First-principles data

HfO₂ (polar orthorhombic, No. 29) doped with Y and Ta on 6.25% and 6.25% of the cation sites respectively, biaxially strained (-2%) (001) film, single Hf₂₈Y₂Ta₂O₆₄ SQS, coherent polarization reversal by exchange of the polar and nonpolar spacer layers
functional: PBEsol
remark: the same calculation in r2SCAN+rVV10 missed its lab check; real films switch at far lower fields
intrinsic coercive field from the maximum slope of the switching path, forward: 16.7 MV/cm
intrinsic E_c from the steepest slope of the path (backward): 17.9 MV/cm